Simulation summary

- Ni<sub>5</sub>Ge [Cmme]: PBEsol+DMFT largest local d moment surviving at long times in the paramagnet 0.226 μB, instantaneous d-shell moment (maximum over sites) 1.025 μB, quasiparticle mass renormalization 1.792